crystal & space group & theory & V/N [Å3/atom] \\
\hline
Ag2 Mn1 O6 Te1 & P$\bar{3}$1c, no. 163 & HSE06+D3 & 12.5 \\
Hf1 Pd6 Th1 & P6$_{3}$/mmc, no. 194 & r2SCAN & 17.1 \\
O3 Pb1 Pd1 & R$\bar{3}$, no. 148 & HSE06+D3 & 14.9 \\
ordered RbIrPtGe$_{0.75}$Si$_{0.25}$As & P4mm, no. 99 & r2SCAN & 23.3 \\
vanadium(II) phosphate (V$_{3}$(PO$_{4}$)$_{2}$) & P2$_{1}$/c, no. 14 & r2SCAN & 11.5 \\
ScAl4N5 & R3m & r2SCAN & 10.8 \\
NaTaW2N4 & R-3m & r²SCAN+rVV10 & 10.5 \\
Au1 Ga14 In1 O24 & P1, no. 1 & r²SCANh & 10.9 \\